First-principles data

When orthorhombic zinc monoantimonide (#61) (under uniaxial strain of +1% in the [100] direction) is calculated with HSE, the computed lowest direct band-gap energy E_dir is 0.951 eV.